Calculated properties

* tetragonal CaGa₂SiN₄ (I4̄2m): PBEsol mean electron mass 0.23 electron masses
* tetragonal CuHg₂GaTe₄ (I4̄2m), P_Te, 1 out of 16: PBEsol substitution energy 0.50 eV
* Ba2Sr2TiCoO8 (Amm2): PBEsol computed band gap 0.00 eV
* H-type lanthanum disilicate, V_La[0] (site 2 of 4), simulation box of 44 atoms: DD-r2SCANH computed widest gap near the Fermi level 4.220 eV, computed gap between filled and empty levels 2.920 eV, net spin moment of the cell 3 μB, largest spin moment on one atom 0.701 μB